Calculated properties

Y$_2$PdGa$_6$ (P$\bar{3}$m1) was studied in r2SCAN, where its formation energy equals -0.6 eV/atom. Within r2SCAN, Sc8C3P2 (C2/m) is found to have a resistivity times mean free path along worst axis of 58.7 ×10⁻¹⁶ Ω m² and a spin polarisation of current of 4 %.